LiAgH2F8 (P-1) was studied in r²SCAN+rVV10, where its principal EFG component Vzz at the H site equals 4.06 ×10²¹ V/m², its asymmetry parameter of the electric field gradient at H equals 0.02, its absolute value of eQV_zz/h at the hydrogen nucleus equals 0.281 MHz and its highest H NQR frequency equals 0.212 MHz. Zr5CuSn3 (P6_3/mcm) was studied in r²SCAN, where its free-carrier plasma frequency equals 2.57 eV, its Fermi-surface rms average of vF equals 2.62 ×10⁵ m/s, its ρλ equals 21.0 ×10⁻¹⁶ Ω m², its plasma frequency along the direction where it is lowest equals 1.83 eV, its plasma frequency along the direction where it is highest equals 3.62 eV and its ρλ product along the best axis equals 11.1 ×10⁻¹⁶ Ω m². La2Co (Pnma) was studied in r²SCAN, where its reflectance (λ = 450 nm) equals 59 %, its reflectance (λ = 550 nm) equals 57 %, its reflectance (λ = 633 nm) equals 53 % and its reflectance (λ = 650 nm) equals 53 %. Within r²SCAN, Sc4MgAgAl2 (R-3m) is found to have an interband ε2 averaged over 800–2500 nm of 30. Pd7SnBi2P2 (I4/mmm) was studied in HSE06, where its calculated SOC-corrected band gap equals 0.00 eV. TaVMoIr (F-43m) was studied in r²SCAN, where its V-site μ_spin magnitude (incl. SOC) equals 0.76 Bohr magnetons, its Mo-site μ_spin magnitude (incl. SOC) equals 0.20 Bohr magnetons and its total spin moment (SOC included) equals 0.63 μB per formula unit. Within HSE06, low-temperature monoclinic BaBiO3 (P2_1/c) is found to have a calculated energy band gap of 0.70 eV. Within r²SCAN, URhGa (P-62m) is found to have a mean net atomic charge of U from Bader analysis of 1.37 e, a mean net atomic charge of Rh from Bader analysis of -1.30 e and a mean net atomic charge of Ga from Bader analysis of -0.07 e. Ba2PdZn4Ga3 (P-4m2) was studied in r²SCAN, where its interband part of Im ε(ω) at a photon energy of 0.5 eV equals 76, its interband part of Im ε(ω) at a photon energy of 0.75 eV equals 42, its interband part of Im ε(ω) at a photon energy of 1 eV equals 28, its interband part of Im ε(ω) at a photon energy of 1.25 eV equals 24, its interband part of Im ε(ω) at a photon energy of 1.5 eV equals 22 and its interband part of Im ε(ω) at a photon energy of 2 eV equals 17. Within HSE06, CaAgSeF (P4/nmm) is found to have a calculated energy band gap of 2.05 eV. Within r²SCAN, TmRhAl (Pnma) is found to have a g(EF) of 0.49 per eV per atom. C11H12Cl2N2S2 (Fdd2) was studied in r²SCAN+rVV10, where its electron effective mass me* along the a direction equals 7.0 m_0, its effective mass of electrons along the crystallographic b axis equals 7.5 m_0 and its electron effective mass me* along the c direction equals 29 m_0. Within r²SCAN+rVV10, Rb2LaCeTe4 (P2/m) is found to have a max. atomic-sphere spin moment ms of 1.05 Bohr magnetons. Fr2Fe2Cl7 (Cm) was studied in r²SCAN+U+rVV10, where its n(Fe 3d) per atom summed over filled states equals 6.0, its Fe 3d-band center vs. VBM (occupied states) equals -4.75 eV, its n(Cl 3p) per atom summed over filled states equals 5.6 and its Cl 3p-band center vs. VBM (occupied states) equals -2.25 eV. Within r²SCAN, Sc4RuGa (P4/mmm) is found to have a n(Sc 3d) per atom summed over filled states of 1.8, an EF-referenced center of mass of the occupied Sc 3d partial DOS of -1.36 eV, a n(Ru 4d) per atom summed over filled states of 7.5, an EF-referenced center of mass of the occupied Ru 4d partial DOS of -2.03 eV, a n(Ga 4s) per atom summed over filled states of 1.3 and an EF-referenced center of mass of the occupied Ga 4s partial DOS of -6.40 eV. Within r²SCAN shifted to the HSE06 gap with spin–orbit coupling, Cs2BaPuO6 (Fm-3m) is found to have a direct absorption coefficient at 589 nm of 0.065 per μm and a limiting efficiency of a 0.5-micrometre-thick solar cell based on the direct absorption spectrum of 10.7 %. RbLu2CuSe3S (Cmcm) was studied in HSE06, where its calculated minimum vertical gap between the valence and conduction bands equals 2.10 eV and its calculated SOC-corrected band gap equals 1.97 eV. Within HSE06, BaCu2Sn (P6_3/mmc) is found to have a calculated energy band gap of 0.00 eV. Sc2ZrAl (I4/mmm) was studied in r²SCAN, where its unscreened intraband plasma energy equals 2.51 eV, its minimum unscreened ħω_p over polarizations equals 2.25 eV, its lowest plasmon excitation energy equals 14.43 eV, its plasmonic FOM (−Re ε/Im ε) at 633 nm equals 0.00, its αs (opaque sample) equals 42 % and its light transmittance τv of a 10 nm layer equals 21 %. Within r²SCAN, Ba2Zn3Al5 (P-4m2) is found to have an interband part of Im ε(ω) at a photon energy of 0.5 eV of 53, an interband part of Im ε(ω) at a photon energy of 0.75 eV of 37, an interband part of Im ε(ω) at a photon energy of 1 eV of 23, an interband part of Im ε(ω) at a photon energy of 1.25 eV of 19, an interband part of Im ε(ω) at a photon energy of 1.5 eV of 25 and an interband part of Im ε(ω) at a photon energy of 2 eV of 25. Within r²SCAN, K2AgIn3F12 (R-3m) is found to have a formation energy relative to the convex hull of 63 meV atom⁻¹, a cohesion energy of 3.90 eV per atom and a density of 4.03 g/cc. RhPtZn3Sn2 (P6_3/mmc) was studied in r²SCAN, where its mean net atomic charge of Rh from Bader analysis equals -0.93 e, its mean net atomic charge of Pt from Bader analysis equals -1.29 e, its mean net atomic charge of Zn from Bader analysis equals 0.33 e and its mean net atomic charge of Sn from Bader analysis equals 0.62 e. Within r²SCAN, ScMgPdIn (F-43m) is found to have a volume-normalised absorption cross-section of a small spherical particle in water over 400–700 nm of 14 μm²/μm³ and a volume-normalised absorption cross-section of a small spherical particle in water over 700–1350 nm of 3.0 μm²/μm³. Within r²SCAN, BaRhGa4 (Pmma) is found to have a reflectance (λ = 450 nm) of 52 %, a reflectance (λ = 550 nm) of 51 %, a reflectance (λ = 633 nm) of 50 % and a reflectance (λ = 650 nm) of 51 %.